Simulation summary

Q: What does LDA give for YZr2Rh4Zn in R-3m, #166?
A: The D(E) averaged from about 0.2 eV below to about 0.2 eV above E_F is 0.728 states/eV per atom.